Calculated properties

DFT-HSE06 gives NaPO3 (sodium metaphosphate) [I4_1/a] a computed direct band gap of 7.31 eV.

DFT-r2SCAN predicts that Ta2N3 [C2/m] (treated as non-magnetic) has a formation energy of -1.18 eV atom⁻¹.

DFT-HSE06 predicts that Mg3ZrSn4I18 [P3] has a net magnetization of 0.00 μ_B/atom.

DFT-r2SCAN predicts that Sr2Ni2GeP [Cmc2_1] (remark: the magnetic order is undecided) has a largest atom-resolved magnetic moment of 0.20 Bohr magnetons, a net magnetization of 0.00 T, an absolute value of the spin polarization at E_F of 0.00 % and a min(E_non-FM) − E_FM of -4 meV per magnetic atom.

DFT-HSE06 gives NiTi11O24 [Immm] a formation energy of -2.95 eV atom⁻¹.

DD-RSH-CAM with spin-orbit coupling gives Cs2Rb3Sr2Ta2O8F3 [P-1] a computed E_gap of 7.75 eV.

DFT-r2SCAN gives PrNi9Si2 [I4_1/amd] (remark: 4f levels left out) a computed E_gap of 0.00 eV.

DFT-r2SCAN predicts that Ag3Si3AsH3I3 [P-1] has a volume of 25.9 A^3/atom.

DFT-PBEsol predicts that KNbO3 (potassium niobate) [C2/c] has a net magnetization of 0.00 μ_B/atom.

DFT-r2SCAN predicts that LiHg2GaS4 [Pmn2_1] has a formation energy of -0.70 eV atom⁻¹.

DFT-r2SCAN predicts that ZrPt [Cmcm] has a computed E_gap of 0.00 eV. Measurements on ZrPt (Cmcm) find a band gap of 0 eV (a metal, no gap).

DFT-r2SCAN predicts that a (1 0 1)-oriented CoNiSi2 surface [Pmn2_1] has an E_surf of 1.91 J/m2.

DFT-r2SCAN predicts that the (411) surface of Pt5Ga3 [Pmma] has an E_surf of 1.33 J/m2.

r2SCAN+rVV10 gives Mg3TeSe2 [Cmcm] a D_calc of 4.46 g/cc, a formation energy ΔE_cp relative to the most competing phases of 47 meV per atom and a cohesive energy E_c of 3.50 eV atom⁻¹.

DFT-r2SCAN predicts that Zr8Pb3C7 [P-6m2] has a volume of 16.3 A^3/atom.

DFT-HSE06 predicts that Ag6Re2O8TeSe [P21] has a computed E_gap of 1.96 eV.

DFT-PBEsol predicts that CdB14As4P12 [P-42m] has a volume of 13.1 A^3/atom.

r2SCAN+rVV10 predicts that YAl3V4O16 [R-3] (treated as non-magnetic) has a volume of 12.0 A^3/atom.

DFT-HSE06 gives Ba7Cu8PdSi16O48 [P1] a computed direct band gap of 3.38 eV, a D_calc of 4.18 g/cc and a formation energy ΔE_cp relative to the most competing phases of 24 meV per atom.

rev-vdW-DF2 gives TiTaS4 [Cc] a net magnetization of 0.00 μ_B/atom.

derived from HSE06, and from the study of self-trapping (r2SCAN, with the carrier's self-interaction removed), with any spin-orbit correction gives BaTeO2F4 [P1] a computed E_g (incl. any SOC shift) − STH level depth of 1.87 eV.

DFT-r2SCAN predicts that Na7O2(PO4) [Pna2_1] has a volume of 13.6 A^3/atom.

DFT-r2SCAN predicts that Ag8Ta7PoF48 [Cmmm] has a D_calc of 5.73 g/cc, a formation energy ΔE_cp relative to the most competing phases of 11 meV per atom and a cohesive energy E_c of 4.72 eV atom⁻¹.

DFT-r2SCAN predicts that LaFeGe2O7 [C2] has a volume of 13.9 A^3/atom.